First-principles data

Compound, Functional, Interface energy [J/m²]
TaPt₃ on top of Si(111), DFT-r2SCAN, 0.14
ZrIr3 on AlP(001), DFT-r2SCAN, 0.41